Simulation summary

Within r2SCAN meta-GGA, the Ru_Al-O_i pair in Al (Fm$\bar{3}$m, no. 225) (108-atom host supercell, defects separated by 2.23 Å, no host atom adjacent to both, 3 aluminum atoms next to the oxygen) is found to have a minimum O-Al distance of 1.81 Å.

Within r2SCAN meta-GGA, interstitial O at the Σ5(210)[001] STGB in CsCl-type RuAl (boundary loaded with 2.51 solute atoms per nm²) is found to have a minimum O-Al distance of 1.80 Å, a minimum O-Ru distance of 2.12 Å, an oxygen solute charge by Bader partitioning of -1.58 e and an expansion normal to the boundary relative to the clean boundary of 0.18 Å.